First-principles data

gaseous RuCpCl (name: chloro(cyclopentadienyl)ruthenium) was studied in ωB97M-V//ωB97X-D3(BJ), where its proportion of Ru 4d character in the vertically ionised molecular orbital equals 69 %, its proportion of Cl 3p character in the vertically ionised molecular orbital equals 15 %, its proportion of Ru 5s character in the vertically ionised molecular orbital equals 10 % and its rms radius of the hole orbital for vertical ionization equals 1.5 Å.
Within ωB97M-V//ωB97X-D3(BJ), gaseous Ru(C4H6)(CO)2 (name: (butadiene)dicarbonylruthenium) is found to have a proportion of Ru 4d character in the vertically ionised molecular orbital of 62 %, a proportion of C 2p character in the vertically ionised molecular orbital of 24 %, a proportion of O 2p character in the vertically ionised molecular orbital of 7 % and an rms radius of the hole orbital for vertical ionization of 1.7 Å.
gaseous Ru(NH2)2 (name: diamidoruthenium) was studied in ωB97M-V//ωB97X-D3(BJ) (remark: a ground state's spin is unsure), where its proportion of Ru 4d character in the vertically ionised molecular orbital equals 45 %, its proportion of Ru 5s character in the vertically ionised molecular orbital equals 32 %, its proportion of N 2p character in the vertically ionised molecular orbital equals 19 % and its rms radius of the hole orbital for vertical ionization equals 1.6 Å.
Within ωB97M-V//ωB97X-D3(BJ), gaseous RuOCl (name: chlorooxoruthenium) (remark: a ground state's spin is unsure; lacks the spin-orbit correction) is found to have a proportion of Ru 4d character in the vertically ionised molecular orbital of 42 %, a proportion of O 2p character in the vertically ionised molecular orbital of 24 %, a proportion of Ru 5s character in the vertically ionised molecular orbital of 22 %, a proportion of Cl 3p character in the vertically ionised molecular orbital of 6 %, a proportion of the orbital vacated on vertical ionisation lying outside the occupied shells of the free atoms of 5 % and an rms radius of the hole orbital for vertical ionization of 1.5 Å.
Within ωB97M-V//ωB97X-D3(BJ), gaseous Ru(dmpd) (name: (2,4-dimethylpentadienyl)ruthenium) is found to have a proportion of Ru 4d character in the vertically ionised molecular orbital of 59 %, a proportion of C 2p character in the vertically ionised molecular orbital of 30 %, a proportion of the orbital vacated on vertical ionisation lying outside the occupied shells of the free atoms of 5 % and an rms radius of the hole orbital for vertical ionization of 1.7 Å.